| Crystal | Space group | System | Method | Remark | Result | experimental value |
|---|---|---|---|---|---|---|
| In₂Ga₂SSe₃ | Pm | - | mTASK | - | hole mass (harmonic mean over directions) 0.499 m_e | - |
| K2NaGaI4 | P2/m | neutral Na-on-K antisite (site 1 of 2), 32-atom cell, from the pure elements | AM05 | doubtful: it includes the strain energy of another functional's geometry | formation energy 0.49 eV | - |
| K₂BaCuN₆O₁₂ | Fmmm | neutral vacant O site (Va_O) (site 3 of 3), 44-atom cell | r2SCAN+rVV10 | - | net spin moment of the cell 0.000 μB; largest spin moment on one atom 0.551 μB | - |
| WPdNi₄ | F4̄3m | neutral vacant W site (Va_W), 24-atom cell | DFT-PBEsol | - | density of states within about 0.4 eV of the Fermi level 1.080 states/eV per atom | - |
| CaAg₂GaS₄ | I4̄2m | (100) surface plane, 13.6 Å film | HISS | doubtful: it includes the strain energy of another functional's geometry | surface energy 0.38 J/m2 | - |
| BaAu2SnS4 | I222 | (010) surface, 11.5 Å film | DFT-HSE06 | - | ionization potential 6.55 eV | - |
| CaAl₂Te₄ | Cccm | Si substituting for Al (Si_Al), 1 in 12 | PBEsol+D3 | doubtful: it includes the strain energy of another functional's geometry | substitution energy 1.70 eV | - |
| γ-InSe | R3m | - | HSE06+D3(BJ) | - | computed widest gap near the Fermi level 1.158 eV; computed gap between filled and empty levels 1.158 eV | band gap = 1.32 eV (rhombohedral, indirect) |
| V7Pt | I4/mmm | Nb substituting for V (next to 4 Pt and 10 V), 1 in 28 | HISS | - | density of states within about 0.4 eV of the Fermi level 0.552 states/eV per atom | - |
| SrRuCuO₅ | C2/c | neutral vacant Sr site (Va_Sr), 32-atom cell, from the pure elements | DFT-HSE06 | doubtful: it includes the strain energy of another functional's geometry | formation energy 7.86 eV | - |
| Ti₃Nb₂Al₂ | R3̄m | (0001) surface plane, 13.3 Å film | DFT (LDA) | - | work function 3.46 eV | - |
| WMoPt₄ | - | (110)-oriented film, about 8 Å thick, with V for the outermost Mo | DFT-HSE06 | - | computed band gap 0.00 eV | - |